DFT results

an As vacancy near the interface of Al2O3 on cation-terminated In0.5Ga0.5As(001) (4.9 Å into the In0.5Ga0.5As from interface 1, the upper cation-terminated (001) face of In0.5Ga0.5As against Al2O3, at a site bonded to 2 Ga + 2 In) was studied in hybrid DFT (HSE06) (remark: one site in one model; one charge is only metastable; includes a wider rearrangement of the stack; not converged with the cell's size; this method missed its lab check; includes rebonding), where its vertical charge transition level above the In0.5Ga0.5As VBM (charge 0 → -1) equals 1.16 eV, its E_relax after vertical transition (0 → -1) equals 0.46 eV, its vertical charge transition level above the In0.5Ga0.5As VBM (charge -1 → 0) equals 0.33 eV, its E_relax after vertical transition (-1 → 0) equals 0.37 eV and its mass-weighted atomic displacement on charge capture or emission, ΔQ (0/-1) equals 17.5 amu^½ Å.